Simulation summary

* C in Fd-3m, Al on C's site next to Be on C's site, charge 0, spin 1/2, about Cs symmetry, nucleus: C with 4 C at 1.53 to 1.54 Å, 2.41 Å from the atom with the most spin, mean of 2 alike: hybrid DFT (HSE06) principal ¹³C hyperfine coupling constant of smallest magnitude 13.1 MHz, intermediate-magnitude principal value of the ¹³C hyperfine tensor 13.3 MHz, largest-magnitude principal value of the ¹³C hyperfine tensor 28.4 MHz, core-polarization contribution to the ¹³C isotropic hyperfine coupling constant -5.13 MHz